Calculated properties

Q: What does PBE+U give for monoclinic MnNiO₈P₂ (P2₁/m, No. 11)?
A: The maximum local spin moment is 3.410 μ_B.

Q: What does PBE+U give for orthorhombic CaFeO₈V₃ (Cmc2₁, No. 36)?
A: The maximum local spin moment is 4.300 μ_B.

Q: What does vdW-DF-cx give for ScAu2FeO4 (C2/m)?
A: The maximum local spin moment is 3.841 μ_B.

Task: estimate the PBE+U result for monoclinic Al₃Ca₂NiO₈ (P2₁, No. 4).
Answer: maximum local spin moment 2.110 μ_B

Task: estimate the rev-vdW-DF2 result for orthorhombic Br₂MnO₂Ti (Pmm2, No. 25) ((001) in-plane biaxial strain of +1%).
Answer: maximum local spin moment 4.305 μ_B, strain energy Es 1.825 meV per atom and average in-plane normal stress (+ tensile, − compressive) 1.653 GPa

Q: What does MS2 give for spinel cobalt chromite?
A: The maximum local spin moment is 2.776 μ_B.

Task: estimate the r²SCAN result for orthorhombic BaMnO₄Sc (Pnma, No. 62).
Answer: maximum local spin moment 3.600 μ_B

Task: estimate the r²SCAN result for a free-standing 2D crystal of CuNiO₄ (in-plane strain: +2%, biaxial).
Answer: maximum local spin moment 0.382 μ_B, strain energy Es 8.890 meV per atom and average in-plane stress σ2D (+ tensile, − compressive) 3.036 N/m

Q: What does GGA-PBE give for tetragonal Cu₂NNi₂ (P4/mmm, No. 123) (+0.8% axial strain in the [110] direction)?
A: The maximum local spin moment is 0.266 μ_B.

Task: estimate the r²SCAN result for rhombohedral AgMn₈O₁₃ (R3̄, No. 148).
Answer: maximum local spin moment 3.870 μ_B

Task: estimate the HSEsol result for tetragonal FeO₆RuSr₂ (P4/mmm, No. 123).
Answer: maximum local spin moment 3.624 μ_B

Task: estimate the r²SCAN result for NaFeAsO4 (Pnma) (remark: not the ground state).
Answer: maximum local spin moment 3.428 μ_B

Q: What does GGA-PBE give for V3Ni20B6 (Fm-3m)?
A: The maximum local spin moment is 0.000 μ_B.

Q: What does DFT-LDA give for rhombohedral Br₆FeMn (R3, No. 146) ((0001) in-plane biaxial strain of +2.4%)?
A: The maximum local spin moment is 3.788 μ_B.

Task: estimate the r²SCAN result for MoTa2VO8 (Cm).
Answer: maximum local spin moment 1.630 μ_B

Task: estimate the PBE+U result for hexagonal Ga₉GdNi₂ (P6/mmm, No. 191).
Answer: maximum local spin moment 7.030 μ_B

Task: estimate the HSE result for BaPbRu2O6 (Imm2).
Answer: maximum local spin moment 1.084 μ_B

Q: What does GGA-PBE give for tetragonal GeMn₄P₈ (I4₁/a, No. 88)?
A: The maximum local spin moment is 1.150 μ_B.

Q: What does r²SCAN give for rhombohedral CoNi₂O₆Sb (R3, No. 146)?
A: The maximum local spin moment is 1.640 μ_B.

Task: estimate the PBE+D3(BJ) result for trigonal ReS₃SeTi (P3m1, No. 156) ((0001) in-plane biaxial strain of -3%).
Answer: maximum local spin moment 0.228 μ_B, strain energy Es 18.35 meV per atom and average in-plane normal stress (+ tensile, − compressive) -4.874 GPa

Q: What does r²SCAN give for monoclinic F₂FeO₂Sb (C2/c, No. 15) (2 GPa)?
A: The maximum local spin moment is 4.158 μ_B.

Q: What does PBE+U give for monoclinic NiO₉Pb₃Ta₂ (Cm, No. 8)?
A: The maximum local spin moment is 1.800 μ_B.

Task: estimate the PBE+U result for monoclinic Ba₃Fe₂Ge₄O₁₄ (C2, No. 5).
Answer: maximum local spin moment 4.280 μ_B

Task: estimate the GGA-PBE result for tetragonal BCr₂Pd (I4̄, No. 82).
Answer: maximum local spin moment 0.000 μ_B